{"compound": "[Fe(C2H8N2)(H2O)4]²⁺ dissolved in water", "system": "octahedral, quintet, ligand bound by 2 amine N; ligand, in any protonation state: ethylenediamine", "method": "ωB97M-V/SMD//B3LYP-D4 with 12 explicit outer waters", "sum of IAO charges on the outer-shell water molecules [e]": 0.36}
{"compound": "[VO2(C3H2O4)(H2O)]- in aqueous media", "system": "trigonal bipyramidal, singlet, ligand bound by 2 carboxyl O; ligand, in any protonation state: malonate", "method": "ωB97M-V/SMD//B3LYP-D4 with 12 explicit outer waters", "sum of IAO charges on the outer-shell water molecules [e]": -0.08}
{"compound": "[Ir(NH3)6]3+ (solvent: water)", "system": "octahedral, singlet", "method": "ωB97M-V/SMD//B3LYP-D4 with 12 explicit outer waters", "sum of IAO charges on the outer-shell water molecules [e]": 0.39}
{"compound": "[Cu(C3H4N2)(H2O)3]⁺ in aqueous solution", "system": "roughly seesaw, singlet, ligand bound by 1 ring N, protonated at ring N; ligand, in any protonation state: pyrazole", "method": "ωB97M-V/SMD//B3LYP-D4 with 12 explicit outer waters", "sum of IAO charges on the outer-shell water molecules [e]": 0.30}
{"compound": "[Ag(NH3)4]⁺ in aqueous solution", "system": "tetrahedral, singlet", "method": "ωB97M-V/SMD//B3LYP-D4 with 12 explicit outer waters", "remark": "a species often fell apart among outer waters", "sum of IAO charges on the outer-shell water molecules [e]": 0.05}
{"compound": "aqueous [RuO2F(OH)2]⁻", "system": "trigonal bipyramidal, singlet", "method": "ωB97M-V/SMD//B3LYP-D4 with 12 explicit outer waters", "remark": "a closed shell was kept, though an open one is lower", "sum of IAO charges on the outer-shell water molecules [e]": -0.25}
{"compound": "neutral complex [NiF3(H2O)3] in water", "system": "octahedral, doublet", "method": "ωB97M-V/SMD//B3LYP-D4 with 12 explicit outer waters", "sum of IAO charges on the outer-shell water molecules [e]": 0.22}
{"compound": "aqueous [Sb(C5H7O2)(OH)2]", "system": "seesaw, singlet, ligand bound by 2 carbonyl O; ligand, in any protonation state: acetylacetonate", "method": "ωB97M-V/SMD//B3LYP-D4 with 12 explicit outer waters", "sum of IAO charges on the outer-shell water molecules [e]": -0.20}
{"compound": "aqueous [Ru(CH5N)(H2O)5]³⁺", "system": "octahedral, doublet, ligand bound by 1 amine N; ligand, in any protonation state: methylamine", "method": "ωB97M-V/SMD//B3LYP-D4 with 12 explicit outer waters", "sum of IAO charges on the outer-shell water molecules [e]": 0.86}
{"compound": "aqueous [YF4(H2O)3]⁻", "system": "capped trigonal prismatic, singlet", "method": "ωB97M-V/SMD//B3LYP-D4 with 12 explicit outer waters", "sum of IAO charges on the outer-shell water molecules [e]": -0.24}
{"compound": "neutral complex [RuOF3(OH)(H2O)] in water", "system": "octahedral, singlet", "method": "ωB97M-V/SMD//B3LYP-D4 with 12 explicit outer waters", "remark": "a closed shell was kept, though an open one is lower", "sum of IAO charges on the outer-shell water molecules [e]": 0.24}
{"compound": "neutral complex [Sb(H3SiO4)(OH)2(H2O)] in water", "system": "seesaw, singlet, ligand bound by 1 O, protonated at O ×3; ligand, in any protonation state: silicate", "method": "ωB97M-V/SMD//B3LYP-D4 with 12 explicit outer waters", "sum of IAO charges on the outer-shell water molecules [e]": 0.00}
{"compound": "[Co(H2O2)(O2)(H2O)4]⁺ in aqueous solution", "system": "octahedral, quintet, ligand bound by 1 O and 1 OH, protonated at O and coordinated O; ligand, in any protonation state: peroxide", "method": "ωB97M-V/SMD//B3LYP-D4 with 12 explicit outer waters", "remark": "a ligand is largely a radical, so the oxidation state is only formal", "sum of IAO charges on the outer-shell water molecules [e]": 0.39}
{"compound": "[Ru(C6H5N3)(H2O)5]²⁺ dissolved in water", "system": "octahedral, singlet, ligand bound by 1 ring N, protonated at ring N; ligand, in any protonation state: benzotriazole", "method": "ωB97M-V/SMD//B3LYP-D4 with 12 explicit outer waters", "sum of IAO charges on the outer-shell water molecules [e]": 0.51}
{"compound": "[Cr(NH3)4(OH)(H2O)]²⁺ dissolved in water", "system": "octahedral, quartet", "method": "ωB97M-V/SMD//B3LYP-D4 with 12 explicit outer waters", "sum of IAO charges on the outer-shell water molecules [e]": 0.21}
{"compound": "[Ru(C3H3O4)(H2O)4]²⁺ dissolved in water", "system": "octahedral, doublet, ligand bound by 2 carboxyl O, protonated at carboxyl O; ligand, in any protonation state: malonate", "method": "ωB97M-V/SMD//B3LYP-D4 with 12 explicit outer waters", "sum of IAO charges on the outer-shell water molecules [e]": 0.83}
{"compound": "aqueous [Ga(NO3)(OH)(H2O)4]⁺", "system": "octahedral, singlet, ligand bound by 1 O; ligand, in any protonation state: nitrate", "method": "ωB97M-V/SMD//B3LYP-D4 with 12 explicit outer waters", "sum of IAO charges on the outer-shell water molecules [e]": 0.45}
{"compound": "neutral complex [MoF2(OH)(H2O)3] in water", "system": "octahedral, quartet", "method": "ωB97M-V/SMD//B3LYP-D4 with 12 explicit outer waters", "sum of IAO charges on the outer-shell water molecules [e]": 0.09}
{"compound": "neutral complex [TiBr(OH)3(H2O)2] in water", "system": "octahedral, singlet", "method": "ωB97M-V/SMD//B3LYP-D4 with 12 explicit outer waters", "sum of IAO charges on the outer-shell water molecules [e]": 0.21}
{"compound": "[Cu(H2PO2)(H2O)5]⁺ in aqueous solution", "system": "octahedral, doublet, ligand bound by 1 O; ligand, in any protonation state: hypophosphite", "method": "ωB97M-V/SMD//B3LYP-D4 with 12 explicit outer waters", "sum of IAO charges on the outer-shell water molecules [e]": 0.30}
{"compound": "[LaF6(H2O)]³⁻(aq)", "system": "capped trigonal prismatic, singlet", "method": "ωB97M-V/SMD//B3LYP-D4 with 12 explicit outer waters", "sum of IAO charges on the outer-shell water molecules [e]": -0.71}
{"compound": "aqueous [SnF3(OH)(H2O)2]", "system": "octahedral, singlet", "method": "ωB97M-V/SMD//B3LYP-D4 with 12 explicit outer waters", "sum of IAO charges on the outer-shell water molecules [e]": 0.21}
{"compound": "neutral complex [Sb(C6H4O2)(OH)(H2O)] in water", "system": "seesaw, singlet, ligand bound by 2 phenolic O; ligand, in any protonation state: catecholate", "method": "ωB97M-V/SMD//B3LYP-D4 with 12 explicit outer waters", "sum of IAO charges on the outer-shell water molecules [e]": -0.08}
{"compound": "[Cr(C2H6O7P2)(H2O)4]⁺ in aqueous solution", "system": "octahedral, quartet, ligand bound by 2 phosphoryl O, protonated at alcohol O and phosphoryl O ×2; ligand, in any protonation state: 1-hydroxyethane-1,1-diphosphonate", "method": "ωB97M-V/SMD//B3LYP-D4 with 12 explicit outer waters", "sum of IAO charges on the outer-shell water molecules [e]": 0.52}
{"compound": "[Ru(NH3)2(OH)(H2O)3]²⁺ dissolved in water", "system": "octahedral, doublet", "method": "ωB97M-V/SMD//B3LYP-D4 with 12 explicit outer waters", "sum of IAO charges on the outer-shell water molecules [e]": 0.33}
{"compound": "[SiF4(OH)2]²⁻ dissolved in water", "system": "octahedral, singlet", "method": "ωB97M-V/SMD//B3LYP-D4 with 12 explicit outer waters", "sum of IAO charges on the outer-shell water molecules [e]": -0.46}
{"compound": "aqueous [Ru(NH2OH)2(OH)(H2O)3]²⁺", "system": "octahedral, doublet, ligand bound by 2 amine N, protonated at O on N ×2; ligand, in any protonation state: hydroxylamine", "method": "ωB97M-V/SMD//B3LYP-D4 with 12 explicit outer waters", "sum of IAO charges on the outer-shell water molecules [e]": 0.45}
{"compound": "aqueous [TiO(H3SiO4)(OH)2]⁻", "system": "tetrahedral, singlet, ligand bound by 1 O, protonated at O ×3; ligand, in any protonation state: silicate", "method": "ωB97M-V/SMD//B3LYP-D4 with 12 explicit outer waters", "sum of IAO charges on the outer-shell water molecules [e]": -0.12}
{"compound": "neutral complex [MoO2F2(H2O)2] in water", "system": "octahedral, singlet", "method": "ωB97M-V/SMD//B3LYP-D4 with 12 explicit outer waters", "sum of IAO charges on the outer-shell water molecules [e]": 0.18}
{"compound": "[Ru(H2PO4)(H2O)5]⁺ in aqueous solution", "system": "octahedral, singlet, ligand bound by 1 phosphoryl O, protonated at phosphoryl O ×2; ligand, in any protonation state: phosphate", "method": "ωB97M-V/SMD//B3LYP-D4 with 12 explicit outer waters", "sum of IAO charges on the outer-shell water molecules [e]": 0.28}
{"compound": "[LaF5(H2O)]²⁻ dissolved in water", "system": "octahedral, singlet", "method": "ωB97M-V/SMD//B3LYP-D4 with 12 explicit outer waters", "sum of IAO charges on the outer-shell water molecules [e]": -0.51}
{"compound": "neutral complex [ZrCl(OH)3(H2O)2] in water", "system": "octahedral, singlet", "method": "ωB97M-V/SMD//B3LYP-D4 with 12 explicit outer waters", "sum of IAO charges on the outer-shell water molecules [e]": 0.14}